1. MgCdZn2S4 (magnesium cadmium zinc sulfide) (I-42m, No. 121), uniaxial strain ∥ [110]: +0.75%: r2SCAN meta-GGA mean atomic volume 22 Å3/atom
2. KAg3SnSe4 (P-43m): r2SCAN+D3(BJ)-ATM (remark: without LO-TO splitting) highest phonon wavenumber at q = 0 (without LO–TO splitting) 245 cm-1